B3 BeS, temperature: 300 by DFT-r2SCAN => lattice thermal conductivity along c at 300 K by the Boltzmann equation in r2SCAN 150.06 W/(m K), rise in the lattice thermal conductivity in r2SCAN at 300 K with one isotope of each element 8.4 %
trigonal ScZr4B4C3 (P-3m1, no. 164) by DFT-PBEsol => net moment 0.00 μB per atom
tetragonal MoZnAl2 (I4/mmm, no. 139) by DFT-r2SCAN => volume 14.6 Å³ per atom
rhombohedral Cs3Rb5(SH)4I4 (R3m, no. 160) by r2SCAN+rVV10 => volume 36.3 Å³ per atom
LiAu3Ga4S8 (Pmc21) by r2SCANh => calculated band gap 2.51 eV
tetragonal AgZnIn4 (P4/nbm, no. 125), (110) facet by DFT-r2SCAN => surface energy 0.47 J/m²
KNa3Li4(O2)4 (P-3m1) by HSE06, on the structure from r2SCAN, of the electrons alone, at long wavelengths => birefringence in HSE06 0.154, refractive index in HSE06 1.560
monoclinic Hf3Ti2Nb5O15N5 (P2_1, no. 4) by DFT-HSE06 => calculated least direct gap 3.67 eV, calculated band gap with spin-orbit coupling 3.63 eV, density 7.24 g/cm³, energy above competing phases 71 meV/atom